MgBePb2P4 (I-4) | DFT-LDA (remark: doubtful: it includes the strain energy of another functional's geometry) | formation energy per atom -0.05 eV per atom
Cu3Sr2BaAs3 (R32, no. 155) | MS-B86bl | formation energy per atom -0.77 eV per atom
Sn3Pd2 (P6_3/mmc, no. 194) | PET-OMat-S (machine-learned potential) | formation energy per atom -0.42 eV per atom
IrK2Br6 (C2/m, no. 12) | DFT-LDA (remark: doubtful: it includes the strain energy of another functional's geometry) | formation energy per atom -1.33 eV per atom
Al4NiSc (P2_1/m, no. 11) | AM05 (remark: doubtful: it includes the strain energy of another functional's geometry) | formation energy per atom -0.50 eV per atom
Zn2AlGa2RuSc3 (Amm2, no. 38) | SG4 | formation energy per atom -0.51 eV per atom
OsHCl6 (C2/m, no. 12) | r2SCAN+D3(BJ) | formation energy per atom -0.60 eV per atom
ordered CuCNSe0.25S0.75 (R3m, no. 160) | PET-OMat-S (machine-learned potential) | formation energy per atom 0.12 eV per atom